Calculated properties

According to ωB97M-V with measured sublimation enthalpies, the reaction Ir(MeCp)(cod)(g) + 127/8 O2(g) → Ir(s) + 14 CO2(g) + 23/4 H2(g) + 15/4 H2O(g) (cod: 1,5-cyclooctadiene) (remark: this method missed its lab check) has a heat of reaction at 298 K (ΔH) of -66.60 eV.
At the ωB97M-V with measured sublimation enthalpies level, the reaction MoCp(CO)2(NO)(g) + 14/5 CH3OH(g) → Mo(s) + 3/5 CpH(g) + 29/5 HCHO(g) + HCN(g) (remark: this method missed its lab check) shows a heat of reaction at 298 K (ΔH) of 3.06 eV.
According to CCSD(T) with measured sublimation enthalpies and rev-vdW-DF2's formation energy of the solid, the reaction Ru(dmbd)(CO)3(g) + 3 [AlH(CH3)2]2(g) → RuAl6(s) + dmbd(g) + 3 CO(g) + 6 CH3(g) + 6 CH4(g) (dmbd: 2,3-dimethylbutadiene) has a heat of reaction at 298 K (ΔH) of 8.17 eV.
At the ωB97M(2) with measured sublimation enthalpies and rev-vdW-DF2's formation energy of the solid level, the reaction NiCp2(g) + 4 SiH2I2(g) → NiSi2(s) + 2 CpH(g) + 2 SiI4(g) + 3 H2(g) (remark: the same calculation in ωB97M-V missed its lab check) shows a heat of reaction at 298 K (ΔH) of -1.20 eV.
At the CCSD(T) with measured sublimation enthalpies level, the reaction Ru(PhEt)(chd)(g) + 10 H2(g) → Ru(s) + C6H6(g) + 8 CH4(g) (PhEt: ethylbenzene, chd: 1,3-cyclohexadiene) shows a heat of reaction at 298 K (ΔH) of -7.36 eV.
At the ωB97M(2) with measured sublimation enthalpies and rev-vdW-DF2's formation energy of the solid level, the reaction of gaseous TiF4 with 4/3 Si3H8(g) to give solid TiSi2, 2 SiF2(g) and 16/3 H2(g) (remark: the same calculation in ωB97M-V missed its lab check) shows a heat of reaction at 298 K (ΔH) of 0.39 eV.
According to ωB97M(2) with measured sublimation enthalpies and rev-vdW-DF2's formation energy of the solid, the reaction WCl5(g) + 9/2 SiH3CH3(g) → WSi2(s) + 5/2 SiCl2(g) + 27/4 H2(g) + 9/2 CH3(g), per WCl5 consumed (remark: the same calculation in ωB97M-V missed its lab check) has a heat of reaction at 298 K (ΔH) of 8.49 eV.
According to ωB97M(2) with measured sublimation enthalpies and rev-vdW-DF2's formation energy of the solid, the reaction Ni(CH2CHCH2)Cp(g) + 1/2 Si2H6(g) → NiSi(s) + 8/5 CpH(g) + 17/10 H2(g) (remark: the same calculation in ωB97M-V missed its lab check) has a heat of reaction at 298 K (ΔH) of -0.20 eV.
At the CCSD(T) with measured sublimation enthalpies and rev-vdW-DF2's formation energy of the solid level, the reaction Mo(N(CH3)2)4(g) + 2/3 Si3H8(g) → MoSi2(s) + 4 HN(CH3)2(g) + 2/3 H2(g) shows a heat of reaction at 298 K (ΔH) of -4.26 eV.
According to ωB97M-V with measured sublimation enthalpies and rev-vdW-DF2's formation energy of the solid, the reaction Co(acac)3(g) + 2 SiH2I2(g) → CoSi2(s) + 2 CH3CCH(g) + 3 CH2CO(g) + 3 CO(g) + 7/2 H2(g) + 4 HI(g) (acac: acetylacetonate) (remark: this method missed its lab check) has a heat of reaction at 298 K (ΔH) of 11.66 eV.
According to CCSD(T) with measured sublimation enthalpies and rev-vdW-DF2's formation energy of the solid, the reaction 3 Rh(acac)(CO)2(g) + 4 SiH3CH3(g) → Rh3Si4(s) + 3 CH3CCH(g) + 3 CH2CO(g) + 9 CO(g) + 12 H2(g) + CH3(g) (acac: acetylacetonate) has a heat of reaction at 298 K (ΔH) of 11.78 eV.
According to ωB97M-V with measured sublimation enthalpies, the reaction Rh(hfac)(CO)2(g) + 1/2 SiH4(g) → Rh(s) + 1/2 SiH3OC(CF3)(CHC(CF3)(O))(g) + 1/2 Hhfac(g) + 2 CO(g) (Hhfac: hexafluoroacetylacetone (enol), hfac: hexafluoroacetylacetonate) (remark: this method missed its lab check) has a heat of reaction at 298 K (ΔH) of -0.10 eV.
At the CCSD(T) with measured sublimation enthalpies and rev-vdW-DF2's formation energy of the solid level, the reaction NbCl5(g) + 13/4 SiH2Cl2(g) → NbSi2(s) + 5/4 SiCl4(g) + 13/2 HCl(g) shows a heat of reaction at 298 K (ΔH) of 1.41 eV.
At the ωB97M(2) with measured sublimation enthalpies and rev-vdW-DF2's formation energy of the solid level, the reaction ScCp3(g) + 3 Al(CH3)3(g) → Al3Sc(s) + 24/5 CpH(g) + 33/5 H2(g) (remark: the same calculation in ωB97M-V missed its lab check) shows a heat of reaction at 298 K (ΔH) of 6.37 eV.
At the ωB97M(2) with measured sublimation enthalpies and rev-vdW-DF2's formation energy of the solid level, the reaction 2 Ru(C6H6)(chd)(g) + 3 SiH4(g) → Ru2Si3(s) + 4 C6H6(g) + 8 H2(g) (chd: 1,3-cyclohexadiene) (remark: the same calculation in ωB97M-V missed its lab check) shows a heat of reaction at 298 K (ΔH) of -4.52 eV.
According to CCSD(T) with measured sublimation enthalpies and rev-vdW-DF2's formation energy of the solid, the reaction Ni(Me-amd)2(g) + 5 AlH3(N(CH3)3)(g) → NiAl3(s) + 2 AlH2(Me-amd)(g) + 5 N(CH3)3(g) + 11/2 H2(g) (Me-amd: N,N'-dimethylacetamidinate) has a heat of reaction at 298 K (ΔH) of -3.12 eV.
At the ωB97M(2) with measured sublimation enthalpies and rev-vdW-DF2's formation energy of the solid level, the reaction Ru(Me-amd)2(CO)2(g) + 1/2 Si2H6(g) → RuSi(s) + 2 CH3NCCH2(g) + 2 HCN(g) + 2 CO(g) + 9/2 H2(g) (Me-amd: N,N'-dimethylacetamidinate) (remark: the same calculation in ωB97M-V missed its lab check) shows a heat of reaction at 298 K (ΔH) of 6.05 eV.
At the ωB97M(2) with measured sublimation enthalpies and rev-vdW-DF2's formation energy of the solid level, the reaction 31 NiCp2(g) + 6 Si2Cl6(g) + 49 H2(g) → Ni31Si12(s) + 62 CpH(g) + 36 HCl(g) (remark: the same calculation in ωB97M-V missed its lab check) shows a heat of reaction at 298 K (ΔH) of 9.87 eV.
At the ωB97M(2) with measured sublimation enthalpies and rev-vdW-DF2's formation energy of the solid level, the reaction Ta((CH3)3CN)(N(CH3)2)3(g) + 9/2 [AlH(CH3)2]2(g) → Al3Ta(s) + 6 Al(CH3)3(g) + (CH3)3CNH2(g) + 3 CH3NCH2(g) + 5 H2(g) (remark: the same calculation in ωB97M-V missed its lab check) shows a heat of reaction at 298 K (ΔH) of 5.85 eV.
According to ωB97M-V with measured sublimation enthalpies and rev-vdW-DF2's formation energy of the solid, the reaction Ta((CH3)3CN)(N(CH3)2)3(g) + 2/3 Si3H8(g) → TaSi2(s) + CH3C(CH2)CH3(g) + 2 CH3NCH2(g) + 2 HCN(g) + 37/6 H2(g) (remark: this method missed its lab check) has a heat of reaction at 298 K (ΔH) of 4.86 eV.
According to ωB97M(2) with measured sublimation enthalpies and rev-vdW-DF2's formation energy of the solid, the reaction Ti(CH3CH(CH3)O)4(g) + 5/2 [AlH(CH3)2]2(g) → TiAl(s) + 4 Al(CH3CH(CH3)O)(CH3)2(g) + 3/2 H2(g) + 2 CH4(g) (remark: the same calculation in ωB97M-V missed its lab check) has a heat of reaction at 298 K (ΔH) of -0.11 eV.